Computed values

Compound & Space group & Case & Functional & Remark & Result & measured \\
\hline
B1 O3 P1 Sr3 & P6$_3$/mmc & - & G0W0+BSE & - & binding energy of the first direct exciton 0.605 eV; refractive index at 589 nm including excitonic effects 2.243 & - \\
Pd2 Si4 Ti1 V1 & P4/mmm & - & r2SCAN & - & density of states within about 0.2 eV of the Fermi energy 0.600 states/eV per atom & - \\
As2 Ba1 Te4 & R$\bar{3}$m & - & rVV10 & - & atomic volume 33 Å³/atom & - \\
body-centered cubic potassium & - & -2% biaxial strain in the (001) plane & HSE06 & - & calculated bandgap 0.0 eV & unstrained K (bcc, Im-3m): band gap = 0 eV (a metal, no gap) \\
Ag2 Ca1 Zr2 & I4/mmm & - & HISS & - & density of states within about 0.2 eV of the Fermi energy 1.004 states/eV per atom & - \\
TaW2VP4 & C2 & - & PBEsol & - & Debye temperature from elastic constants 502.2 K & - \\
Al6 Co1 Ru5 & P4/mmm & - & PBEsol & - & ρ(300 K) 10 μΩ cm & - \\
KRbTiF4Cl2 & Cm & - & mBEEF & doubtful & direction-averaged hole mass m$_h$ (harmonic mean) 6.053 mₑ & - \\